the gas-phase ligand exchange Ta((CH3)3CN)(N(CH3)2)3 + AlH(CH3)2 → TaH((CH3)3CN)(N(CH3)2)2 + Al(N(CH3)2)(CH3)2 by ωB97X-D3(BJ) => newly formed Ta–H bond distance in product 1 1.82 Å, Mayer bond order of the new Ta-H bond in the first product 0.98, q_Ta (Hirshfeld, product 1) 0.59 e, interatomic distance R(Al-N) of the newly created bond in the second product 1.78 Å, second-product Mayer bond order for the newly created Al–N bond 1.14, q_Hirshfeld(Al) in product 2 0.57 e